{"formula": "Ru4Co2Ge2Si", "sg": "Amm2, #38", "xc": "optB88-vdW", "remark": "doubtful: it includes the strain energy of another functional's geometry", "ΔE_mix vs. P-62m Ru6Ge2Si and P-62m Co6Ge2Si [meV atom⁻¹]": 0.607}